B5N2P2As (space group I-4m2) by PBEsol → calculated E<sub>LUMO</sub> − E<sub>HOMO</sub> 0.104 eV
NiO (space group Fm-3m), Br substituting for O, 1 in 16 by HSE06 (remark: not the ground state; doubtful: the cell's symmetry or starting geometry may have kept it from a lower structure) → calculated E<sub>LUMO</sub> − E<sub>HOMO</sub> 0.000 eV
Mg<sub>3</sub>Cd<sub>3</sub>S<sub>2</sub>Se<sub>4</sub> (space group Cm, no. 8), Sb at the Se position (SbSe) (site 2 of 4), 1 in 12 by HSE06 → calculated E<sub>LUMO</sub> − E<sub>HOMO</sub> 0.731 eV, total magnetic moment per cell 1 μ_B, highest spin magnetic moment among all atomic sites 0.320 μ_B
K<sub>2</sub>CoS<sub>2</sub> (space group Ibam, no. 72), Sr at the K position (SrK), 1 in 12 by PBEsol (remark: not the ground state) → calculated E<sub>LUMO</sub> − E<sub>HOMO</sub> 0.000 eV
Pb<sub>4</sub>SnSe<sub>2</sub>Te<sub>3</sub> (space group C2/m, no. 12), As at the Te position (AsTe) (site 2 of 2), 1 in 9 by HSE06 → calculated E<sub>LUMO</sub> − E<sub>HOMO</sub> 0.000 eV
Cd<sub>3</sub>Hg<sub>2</sub>Se<sub>5</sub> (space group Imm2, no. 44) by WC → calculated E<sub>LUMO</sub> − E<sub>HOMO</sub> 0.000 eV
CdSnAs2 (space group P-4m2) by vdW-DF2 → calculated E<sub>LUMO</sub> − E<sub>HOMO</sub> 0.000 eV
In2GaSb3 (space group P21), neutral O interstitial, 24-atom cell by PBEsol → calculated E<sub>LUMO</sub> − E<sub>HOMO</sub> 0.026 eV